Relaxed structures from a DFT study of P on Ge's site next to a vacancy of Si in SiGe (F-43m)

They can include metastable forms and reference structures, such as a clean host or a free molecule. Learned potentials proposed many of the starting structures, and made any amorphous part.

A periodic cell (Ge107PSi107, charge +1), relaxed in HSE06:
215
Lattice="-0.0001 0 -16.6403 16.6402 0 0.0001 0 -16.6402 0" pbc="T T T"
Ge 0.029 -16.63 -16.632
Ge 5.543 -16.629 -16.631
Ge 2.777 -13.86 -16.637
Ge 8.299 -13.848 -16.605
Ge 5.546 -11.082 -16.633
Ge 11.092 -11.096 -16.635
Ge 5.563 -5.527 -16.638
Ge 8.346 -2.707 -16.629
Si 12.49 -4.02 -15.395
Si 12.349 -15.289 -15.292
Si 15.223 -12.512 -15.258
Si 1.369 -9.706 -15.26
Si 6.932 -9.689 -15.251
Si 12.479 -9.705 -15.256
Si 4.162 -6.92 -15.259
Si 9.716 -6.921 -15.254
Si 15.245 -6.913 -15.271
Si 1.382 -4.149 -15.266
Si 6.958 -4.13 -15.254
Si 4.16 -1.382 -15.252
Si 15.212 -1.362 -15.328
Si 9.729 -1.246 -15.281
Si 1.401 -15.242 -15.244
Si 6.906 -15.23 -15.233
Si 4.152 -12.463 -15.249
Si 9.691 -12.457 -15.237
Ge 2.777 -16.635 -13.863
Ge 8.299 -16.602 -13.851
Ge 13.818 -16.637 -13.921
Ge 11.064 -13.856 -13.859
Ge 16.633 -13.867 -13.869
Ge 2.76 -11.082 -13.865
Ge 8.311 -11.071 -13.854
Ge 13.86 -11.1 -13.872
Ge 5.543 -8.306 -13.867
Ge 11.097 -8.311 -13.872
Ge 16.628 -8.309 -13.875
Ge 2.769 -5.537 -13.873
Ge 8.328 -5.533 -13.873
Ge 13.858 -5.467 -13.947
Ge 5.552 -2.762 -13.868
Ge 16.608 -2.763 -13.91
Ge 11.1 -2.708 -13.931
Ge 5.525 -13.847 -13.85
Si 15.223 -15.256 -12.514
Si 4.152 -15.246 -12.466
Si 9.691 -15.234 -12.46
Si 1.376 -12.477 -12.479
Si 6.928 -12.467 -12.47
Si 12.473 -12.48 -12.482
Si 4.157 -9.699 -12.482
Si 9.709 -9.691 -12.474
Si 15.247 -9.706 -12.491
Si 1.384 -6.929 -12.491
Si 6.937 -6.92 -12.484
Si 12.483 -6.888 -12.526
Si 4.161 -4.152 -12.488
Si 9.722 -4.123 -12.524
Si 15.245 -4.144 -12.505
Si 1.365 -1.378 -12.505
Si 6.931 -1.376 -12.477
Si 12.479 -1.376 -12.491
Ge 5.546 -16.631 -11.085
Ge 11.092 -16.632 -11.098
Ge 16.618 -16.636 -11.115
Ge 2.76 -13.862 -11.085
Ge 8.311 -13.851 -11.073
Ge 13.86 -13.869 -11.102
Ge 5.54 -11.084 -11.087
Ge 11.089 -11.09 -11.092
Ge 16.631 -11.09 -11.093
Ge 2.77 -8.315 -11.097
Ge 8.319 -8.308 -11.091
Ge 13.862 -8.303 -11.12
Ge 5.548 -5.538 -11.098
Ge 11.097 -5.522 -11.122
Ge 16.634 -5.541 -11.114
Ge 2.764 -2.767 -11.112
Ge 8.333 -2.762 -11.109
Ge 13.864 -2.765 -11.105
Si 1.369 -15.257 -9.709
Si 12.479 -15.253 -9.707
Si 6.932 -15.248 -9.692
Si 4.157 -12.479 -9.702
Si 9.709 -12.472 -9.693
Si 15.248 -12.488 -9.709
Si 1.387 -9.709 -9.711
Si 6.936 -9.701 -9.704
Si 12.484 -9.707 -9.71
Si 4.164 -6.931 -9.713
Si 9.717 -6.919 -9.719
Si 15.256 -6.937 -9.724
Si 1.388 -4.159 -9.725
Si 6.947 -4.152 -9.72
Si 12.485 -4.157 -9.719
Si 4.154 -1.382 -9.71
Si 9.712 -1.381 -9.711
Si 15.251 -1.386 -9.715
Ge 2.767 -16.638 -8.317
Ge 8.332 -16.637 -8.315
Ge 5.543 -13.864 -8.308
Ge 11.098 -13.869 -8.314
Ge 16.628 -13.873 -8.311
Ge 2.77 -11.095 -8.318
Ge 8.319 -11.089 -8.31
Ge 13.862 -11.118 -8.306
Ge -0.002 -8.326 -8.329
Ge 5.547 -8.318 -8.32
Ge 11.092 -8.321 -8.324
Ge 13.872 -5.551 -8.338
Ge 2.775 -5.547 -8.332
Ge 8.325 -5.542 -8.326
Ge 0.006 -2.774 -8.336
Ge 5.56 -2.771 -8.329
Ge 11.101 -2.77 -8.329
Ge 13.867 -0.002 -8.323
Si 4.174 -4.162 -6.95
Si 15.273 -4.176 -6.957
Si 4.162 -15.256 -6.922
Si 9.716 -15.252 -6.923
Si 15.245 -15.269 -6.916
Si 1.384 -12.488 -6.932
Si 6.937 -12.482 -6.923
Si 12.483 -12.524 -6.891
Si 4.164 -9.711 -6.933
Si 9.717 -9.717 -6.922
Si 15.256 -9.722 -6.939
Si 1.394 -6.943 -6.946
Si 6.945 -6.934 -6.937
Si 12.497 -6.941 -6.944
Si 9.718 -4.152 -6.938
Si 1.386 -1.397 -6.933
Si 6.943 -1.376 -6.928
Si 12.488 -1.394 -6.936
Ge 13.872 -8.335 -5.553
Ge 0.015 -5.557 -5.559
Ge 5.552 -5.552 -5.555
Ge 11.086 -5.56 -5.563
Ge 2.795 -2.777 -5.564
Ge 13.903 -2.778 -5.578
Ge 5.563 -16.636 -5.529
Ge 2.769 -13.871 -5.54
Ge 8.328 -13.87 -5.535
Ge 13.858 -13.945 -5.47
Ge 5.548 -11.095 -5.541
Ge 11.097 -11.12 -5.524
Ge 16.634 -11.111 -5.544
Ge 2.775 -8.33 -5.549
Ge 8.325 -8.324 -5.545
Ge 8.327 -2.786 -5.539
Ge 0 -0.007 -5.539
Ge 11.116 -0.001 -5.542
Si 1.382 -15.264 -4.151
Si 4.161 -12.486 -4.155
Si 1.388 -9.722 -4.162
Si 6.947 -9.718 -4.154
Si 12.485 -9.716 -4.159
Si 15.273 -6.955 -4.179
Si 4.174 -6.948 -4.165
Si 9.718 -6.936 -4.154
Si 1.43 -4.185 -4.187
Si 6.93 -4.155 -4.158
Si 12.554 -4.192 -4.195
Si 4.164 -1.386 -4.163
Si 6.958 -15.251 -4.133
Si 9.723 -12.521 -4.126
Si 15.245 -12.502 -4.146
Si 15.275 -1.43 -4.145
Si 9.716 -1.343 -4.145
Si 12.489 -15.392 -4.023
Ge 11.033 -2.905 -2.908
Ge 5.552 -13.865 -2.765
Ge 16.608 -13.908 -2.765
Ge 2.764 -11.109 -2.769
Ge 8.333 -11.107 -2.764
Ge 13.864 -11.103 -2.768
Ge 0.006 -8.334 -2.776
Ge 5.56 -8.326 -2.774
Ge 11.101 -8.327 -2.772
Ge 2.795 -5.561 -2.779
Ge 13.903 -5.576 -2.78
Ge 8.327 -5.537 -2.788
Ge 0.06 -2.805 -2.808
Ge 5.544 -2.77 -2.772
Ge 2.781 -0.001 -2.772
Ge 8.346 -16.626 -2.709
Ge 11.1 -13.928 -2.71
Ge 13.848 -0.27 -2.605
Si 15.212 -15.326 -1.365
Si 4.16 -15.25 -1.384
Si 1.365 -12.502 -1.38
Si 6.931 -12.475 -1.378
Si 12.479 -12.488 -1.378
Si 4.154 -9.707 -1.385
Si 9.712 -9.708 -1.384
Si 15.251 -9.712 -1.389
Si 1.386 -6.93 -1.4
Si 6.943 -6.925 -1.378
Si 12.488 -6.934 -1.396
Si 4.164 -4.161 -1.388
Si 15.275 -4.143 -1.433
Si 1.394 -1.39 -1.393
Si 6.923 -1.38 -1.383
Si 9.717 -4.142 -1.346
Si 9.729 -15.278 -1.249
Ge 13.849 -2.603 -0.271
Ge 13.818 -13.918 0.001
Ge 16.618 -11.112 0.001
Ge 2.767 -8.314 -0.001
Ge 8.332 -8.312 0
Ge 13.867 -8.321 -0.004
Ge 0 -5.536 -0.009
Ge 11.116 -5.539 -0.003
Ge 2.781 -2.769 -0.004
P 11.089 -0.014 -0.016

A periodic cell (Ge107PSi107, charge +1), relaxed in HSE06:
215
Lattice="-0.0001 0 -16.6403 16.6402 0 0.0001 0 -16.6402 0" pbc="T T T"
Ge 10.959 -16.506 -16.579
Ge 8.306 -13.853 -16.633
Ge 2.776 -8.323 -16.637
Ge 0.01 -5.557 -16.611
P 13.853 -2.759 -16.636
Si 1.345 -15.29 -15.27
Si 6.93 -15.261 -15.265
Si 12.523 -15.271 -15.263
Si 4.149 -12.494 -15.265
Si 9.714 -12.477 -15.265
Si 15.254 -12.492 -15.263
Si 1.394 -9.722 -15.256
Si 6.947 -9.696 -15.265
Si 12.485 -9.705 -15.259
Si 4.175 -6.941 -15.256
Si 9.743 -6.892 -15.27
Si 6.945 -4.161 -15.263
Si 12.62 -4.135 -15.276
Si 15.228 -1.527 -15.276
Si 4.158 -1.392 -15.259
Si 9.724 -1.43 -15.264
Si 15.272 -6.956 -15.238
Si 1.409 -4.179 -15.238
Ge 8.329 -16.627 -13.874
Ge 5.542 -13.871 -13.873
Ge 11.08 -13.876 -13.874
Ge 16.636 -13.88 -13.876
Ge 2.777 -11.105 -13.867
Ge 8.324 -11.089 -13.873
Ge 13.869 -11.101 -13.879
Ge 0.015 -8.342 -13.858
Ge 5.558 -8.324 -13.867
Ge 11.104 -8.306 -13.88
Ge 2.795 -5.562 -13.858
Ge 8.333 -5.543 -13.876
Ge 5.554 -2.776 -13.879
Ge 11.159 -2.787 -13.893
Ge 13.88 -0.066 -13.893
Ge 2.759 -0.011 -13.88
Ge 13.904 -5.565 -13.846
Ge 0.018 -2.811 -13.847
Si 4.148 -15.261 -12.495
Si 9.711 -15.258 -12.477
Si 15.255 -15.283 -12.505
Si 1.384 -12.493 -12.484
Si 6.932 -12.479 -12.492
Si 12.491 -12.487 -12.49
Si 4.165 -9.712 -12.483
Si 9.714 -9.695 -12.495
Si 15.258 -9.724 -12.48
Si 1.399 -6.945 -12.476
Si 6.946 -6.931 -12.484
Si 12.49 -6.938 -12.478
Si 4.177 -4.165 -12.48
Si 9.736 -4.162 -12.505
Si 15.276 -4.183 -12.453
Si 1.391 -1.397 -12.479
Si 6.94 -1.397 -12.49
Si 12.486 -1.392 -12.469
Ge 2.771 -13.875 -11.095
Ge 8.313 -13.86 -11.099
Ge 13.871 -13.886 -11.111
Ge 0.002 -11.107 -11.091
Ge 5.548 -11.095 -11.095
Ge 11.095 -11.086 -11.108
Ge 2.781 -8.328 -11.087
Ge 8.328 -8.318 -11.095
Ge 13.875 -8.33 -11.094
Ge 0.019 -5.566 -11.072
Ge 5.56 -5.549 -11.091
Ge 11.104 -5.548 -11.099
Ge 2.784 -2.782 -11.094
Ge 8.339 -2.777 -11.111
Ge 13.877 -2.784 -11.09
Ge 0.001 -0.01 -11.099
Ge 5.54 -0.002 -11.108
Ge 11.096 -0.003 -11.091
Si 1.38 -15.261 -9.708
Si 6.918 -15.251 -9.722
Si 12.48 -15.252 -9.712
Si 4.155 -12.482 -9.711
Si 9.704 -12.465 -9.722
Si 15.25 -12.493 -9.709
Si 1.387 -9.714 -9.704
Si 6.935 -9.702 -9.711
Si 12.484 -9.706 -9.702
Si 4.167 -6.933 -9.704
Si 9.714 -6.927 -9.708
Si 15.26 -6.95 -9.699
Si 1.403 -4.167 -9.699
Si 6.946 -4.157 -9.709
Si 12.484 -4.163 -9.707
Si 4.159 -1.39 -9.702
Si 9.705 -1.387 -9.712
Si 15.257 -1.391 -9.707
Ge 8.305 -16.636 -8.342
Ge 5.536 -13.866 -8.322
Ge 11.089 -13.852 -8.342
Ge 16.636 -13.876 -8.317
Ge 2.771 -11.098 -8.318
Ge 8.319 -11.083 -8.322
Ge 13.868 -11.099 -8.314
Ge 0.004 -8.331 -8.307
Ge 5.551 -8.318 -8.318
Ge 11.1 -8.303 -8.311
Ge 2.784 -5.551 -8.307
Ge 13.871 -5.553 -8.324
Ge 8.329 -5.542 -8.317
Ge 0.006 -2.778 -8.325
Ge 5.552 -2.774 -8.314
Ge 11.097 -2.771 -8.328
Ge 2.757 -0.006 -8.312
Ge 13.865 -0.003 -8.328
Si 9.681 -15.228 -6.978
Si 4.144 -15.254 -6.935
Si 15.243 -15.264 -6.929
Si 1.378 -12.483 -6.931
Si 6.923 -12.47 -6.941
Si 12.469 -12.483 -6.933
Si 4.157 -9.704 -6.934
Si 9.707 -9.691 -6.935
Si 15.249 -9.707 -6.916
Si 1.389 -6.936 -6.924
Si 6.937 -6.925 -6.931
Si 12.488 -6.91 -6.912
Si 4.16 -4.156 -6.916
Si 15.265 -4.171 -6.948
Si 9.717 -4.149 -6.929
Si 1.363 -1.395 -6.912
Si 6.936 -1.375 -6.933
Si 12.476 -1.382 -6.941
Ge 11.061 -16.607 -5.608
Ge 8.309 -13.856 -5.562
Ge 11.092 -11.079 -5.554
Ge 13.876 -2.783 -5.576
Ge 5.532 0.001 -5.554
Ge 2.755 -13.872 -5.541
Ge 13.859 -13.877 -5.547
Ge 5.54 -11.087 -5.546
Ge 16.634 -11.104 -5.535
Ge 2.776 -8.323 -5.539
Ge 8.325 -8.302 -5.541
Ge 13.87 -8.301 -5.525
Ge -0.001 -5.546 -5.54
Ge 5.557 -5.54 -5.535
Ge 11.103 -5.505 -5.515
Ge 2.754 -2.777 -5.526
Ge 8.33 -2.766 -5.547
Ge 16.598 -0.01 -5.515
Si 1.364 -15.269 -4.152
Si 12.436 -15.271 -4.182
Si 6.911 -15.237 -4.18
Si 4.144 -12.476 -4.163
Si 9.69 -12.458 -4.18
Si 15.238 -12.5 -4.152
Si 1.378 -9.707 -4.155
Si 6.929 -9.691 -4.163
Si 12.48 -9.7 -4.158
Si 4.16 -6.925 -4.155
Si 9.722 -6.911 -4.152
Si 6.953 -4.144 -4.152
Si 4.154 -1.386 -4.158
Si 9.723 -1.342 -4.182
Si 15.25 -6.901 -4.13
Si 1.354 -4.157 -4.13
Si 12.504 -4.087 -4.119
Si 15.18 -1.41 -4.119
Ge 8.29 -16.636 -2.81
Ge 5.531 -13.862 -2.779
Ge 16.561 -13.946 -2.764
Ge 11.089 -13.837 -2.81
Ge 2.748 -11.11 -2.769
Ge 8.315 -11.078 -2.779
Ge 13.864 -11.092 -2.774
Ge 5.563 -8.295 -2.769
Ge 11.101 -8.31 -2.771
Ge 16.637 -8.313 -2.767
Ge 2.766 -5.543 -2.767
Ge 8.399 -5.468 -2.765
Ge 5.545 -2.771 -2.774
Ge 11.264 -2.501 -2.755
Ge 13.595 -0.172 -2.755
Ge 2.763 -0.007 -2.771
Ge 13.869 -5.494 -2.725
Ge 16.588 -2.776 -2.725
Si 9.674 -15.221 -1.462
Si 15.113 -15.394 -1.397
Si 4.15 -15.256 -1.392
Si 1.342 -12.525 -1.39
Si 6.925 -12.472 -1.405
Si 12.472 -12.479 -1.395
Si 4.159 -9.706 -1.392
Si 9.709 -9.697 -1.392
Si 15.253 -9.708 -1.386
Si 1.386 -6.933 -1.38
Si 6.978 -6.889 -1.39
Si 12.49 -6.924 -1.386
Si 4.161 -4.16 -1.387
Si 9.847 -4.02 -1.397
Si 1.377 -1.397 -1.386
Si 6.932 -1.379 -1.395
Si 15.217 -4.124 -1.256
Ge 2.746 -13.891 -0.004
Ge 13.865 -13.874 -0.023
Ge 5.545 -11.092 0.001
Ge 11.096 -11.086 -0.008
Ge 16.637 -11.102 -0.005
Ge 8.344 -8.293 -0.004
Ge 13.874 -8.317 0.001
Ge 5.555 -5.544 -0.005
Ge 11.159 -5.484 -0.007
Ge 2.77 -2.781 0.001
Ge 8.327 -2.772 -0.023
Ge 16.578 -0.065 -0.007
Ge 5.539 -0.003 -0.008

A periodic cell (Ge107PSi107, charge -1, net moment 2 μB), relaxed in HSE06:
215
Lattice="-0.0001 0 -16.6403 16.6402 0 0.0001 0 -16.6402 0" pbc="T T T"
Ge 2.773 -8.32 -16.637
Ge 0.005 -5.552 -16.619
Si 1.349 -15.286 -15.266
Si 6.946 -15.26 -15.264
Si 12.451 -15.323 -15.338
Si 4.155 -12.494 -15.261
Si 9.713 -12.493 -15.264
Si 15.243 -12.492 -15.264
Si 1.389 -9.717 -15.255
Si 6.947 -9.702 -15.261
Si 12.48 -9.708 -15.258
Si 4.17 -6.936 -15.255
Si 9.739 -6.896 -15.266
Si 6.945 -4.15 -15.264
Si 12.601 -4.121 -15.293
Si 15.214 -1.508 -15.293
Si 4.161 -1.387 -15.258
Si 9.776 -1.358 -15.338
Si 15.265 -6.949 -15.242
Si 1.402 -4.172 -15.242
Ge 5.552 -13.876 -13.876
Ge 11.107 -13.904 -13.905
Ge 16.632 -13.877 -13.875
Ge 2.776 -11.104 -13.868
Ge 8.329 -11.099 -13.876
Ge 13.866 -11.1 -13.872
Ge 0.008 -8.336 -13.859
Ge 5.557 -8.323 -13.868
Ge 11.099 -8.311 -13.876
Ge 2.789 -5.555 -13.859
Ge 13.888 -5.552 -13.862
Ge 8.33 -5.538 -13.875
Ge 0.005 -2.795 -13.862
Ge 5.553 -2.772 -13.872
Ge 11.134 -2.759 -13.926
Ge 2.764 -0.005 -13.876
Ge 8.357 -0.014 -13.905
Ge 13.853 -0.041 -13.926
Si 4.156 -15.258 -12.49
Si 9.712 -15.259 -12.498
Si 15.241 -15.286 -12.517
Si 1.382 -12.491 -12.485
Si 6.935 -12.482 -12.489
Si 12.477 -12.499 -12.501
Si 4.163 -9.71 -12.483
Si 9.711 -9.703 -12.49
Si 15.252 -9.717 -12.478
Si 1.392 -6.939 -12.475
Si 6.944 -6.929 -12.485
Si 12.485 -6.931 -12.483
Si 4.17 -4.159 -12.478
Si 15.265 -4.172 -12.465
Si 9.739 -4.148 -12.517
Si 1.384 -1.392 -12.483
Si 6.952 -1.384 -12.501
Si 12.483 -1.389 -12.492
Ge 2.771 -13.873 -11.096
Ge 8.323 -13.87 -11.106
Ge 13.865 -13.886 -11.115
Ge -0.001 -11.104 -11.091
Ge 5.549 -11.096 -11.096
Ge 11.098 -11.097 -11.107
Ge 2.778 -8.325 -11.089
Ge 8.326 -8.318 -11.096
Ge 13.87 -8.321 -11.093
Ge 0.008 -5.555 -11.078
Ge 5.557 -5.546 -11.091
Ge 11.099 -5.538 -11.103
Ge 2.774 -2.777 -11.093
Ge 8.339 -2.772 -11.115
Ge 13.867 -2.774 -11.097
Ge 5.55 -0.005 -11.107
Ge 11.095 -0.002 -11.103
Ge 16.632 -0.005 -11.103
Si 1.377 -15.258 -9.711
Si 6.93 -15.253 -9.718
Si 12.478 -15.257 -9.711
Si 4.157 -12.481 -9.71
Si 9.706 -12.477 -9.718
Si 15.247 -12.494 -9.712
Si 1.384 -9.71 -9.704
Si 6.935 -9.704 -9.71
Si 12.479 -9.706 -9.708
Si 4.163 -6.931 -9.704
Si 9.711 -6.924 -9.711
Si 15.252 -6.936 -9.697
Si 1.389 -4.159 -9.697
Si 6.947 -4.153 -9.712
Si 12.48 -4.156 -9.705
Si 4.159 -1.386 -9.708
Si 9.71 -1.385 -9.711
Si 15.249 -1.387 -9.705
Ge 8.316 -16.637 -8.328
Ge 5.543 -13.868 -8.324
Ge 11.091 -13.863 -8.328
Ge 16.632 -13.876 -8.315
Ge 2.771 -11.096 -8.318
Ge 8.321 -11.09 -8.324
Ge 13.864 -11.095 -8.319
Ge -0.001 -8.323 -8.31
Ge 5.549 -8.318 -8.318
Ge 11.098 -8.307 -8.317
Ge 2.776 -5.546 -8.31
Ge 8.329 -5.538 -8.315
Ge 13.866 -5.541 -8.314
Ge 5.548 -2.771 -8.319
Ge 11.096 -2.767 -8.316
Ge 16.635 -2.772 -8.314
Ge 2.76 -0.004 -8.317
Ge 13.86 -0.002 -8.316
Si 4.149 -15.253 -6.937
Si 15.243 -15.26 -6.921
Si 9.701 -15.248 -6.944
Si 1.378 -12.482 -6.932
Si 6.929 -12.476 -6.938
Si 12.476 -12.482 -6.932
Si 4.157 -9.704 -6.932
Si 9.706 -9.696 -6.937
Si 15.247 -9.702 -6.92
Si 1.382 -6.929 -6.923
Si 6.935 -6.925 -6.932
Si 12.477 -6.912 -6.915
Si 4.155 -4.153 -6.92
Si 9.713 -4.15 -6.921
Si 15.243 -4.15 -6.922
Si 1.366 -1.384 -6.915
Si 6.935 -1.382 -6.932
Si 12.474 -1.38 -6.92
Ge 5.538 -16.637 -5.551
Ge 8.314 -13.861 -5.552
Ge 11.091 -11.085 -5.551
Ge 11.077 -16.624 -5.547
Ge 2.761 -13.87 -5.543
Ge 13.85 -13.878 -5.536
Ge 5.543 -11.09 -5.546
Ge 16.632 -11.099 -5.538
Ge 2.771 -8.318 -5.541
Ge 8.324 -8.308 -5.543
Ge 13.865 -8.299 -5.527
Ge 5.552 -5.538 -5.538
Ge 11.107 -5.509 -5.51
Ge 16.632 -5.538 -5.537
Ge 2.752 -2.772 -5.528
Ge 8.331 -2.757 -5.536
Ge 13.86 -2.767 -5.526
Ge 16.602 -0.014 -5.51
Si 1.369 -15.259 -4.155
Si 6.923 -15.248 -4.166
Si 4.149 -12.477 -4.161
Si 9.701 -12.47 -4.166
Si 15.243 -12.493 -4.154
Si 1.377 -9.703 -4.156
Si 6.93 -9.696 -4.161
Si 12.478 -9.702 -4.157
Si 4.156 -6.924 -4.156
Si 9.712 -6.916 -4.155
Si 6.946 -4.15 -4.154
Si 4.156 -1.385 -4.157
Si 12.477 -15.276 -4.138
Si 15.241 -6.896 -4.127
Si 1.349 -4.148 -4.127
Si 12.451 -4.075 -4.091
Si 9.729 -1.384 -4.138
Si 15.169 -1.357 -4.091
Ge 8.32 -16.624 -2.79
Ge 5.538 -13.863 -2.776
Ge 11.078 -13.866 -2.79
Ge 16.602 -13.904 -2.759
Ge 2.76 -11.097 -2.769
Ge 8.316 -11.085 -2.776
Ge 13.86 -11.098 -2.771
Ge 5.55 -8.306 -2.769
Ge 11.095 -8.311 -2.771
Ge 16.631 -8.311 -2.768
Ge 2.764 -5.538 -2.768
Ge 8.357 -5.508 -2.76
Ge 5.551 -2.767 -2.771
Ge 2.764 -0.002 -2.772
Ge 13.852 -5.487 -2.733
Ge 16.58 -2.759 -2.733
Ge 11.22 -2.549 -2.648
Ge 13.643 -0.127 -2.648
Si 4.155 -15.257 -1.388
Si 9.729 -15.276 -1.39
Si 15.168 -15.323 -1.416
Si 1.365 -12.499 -1.39
Si 6.935 -12.482 -1.391
Si 12.474 -12.494 -1.393
Si 4.159 -9.706 -1.388
Si 9.71 -9.702 -1.388
Si 15.249 -9.708 -1.386
Si 1.384 -6.931 -1.382
Si 6.952 -6.912 -1.39
Si 12.483 -6.922 -1.384
Si 4.161 -4.156 -1.386
Si 9.777 -4.075 -1.416
Si 1.375 -1.389 -1.384
Si 6.947 -1.38 -1.393
Si 15.213 -4.12 -1.265
Ge 11.219 -0.126 -0.223
Ge 2.752 -13.886 -0.002
Ge 8.331 -13.878 -0.017
Ge 13.86 -13.888 -0.007
Ge 5.548 -11.095 -0.003
Ge 11.096 -11.097 -0.006
Ge 16.635 -11.1 -0.001
Ge 8.339 -8.299 -0.002
Ge 13.867 -8.317 0.001
Ge 5.553 -5.541 -0.001
Ge 11.134 -5.487 -0.014
Ge 2.77 -2.774 0
Ge 8.341 -2.767 -0.007
P 13.852 -2.758 -0.014
Ge 5.551 -0.002 -0.007
Ge 16.58 -0.041 -0.014
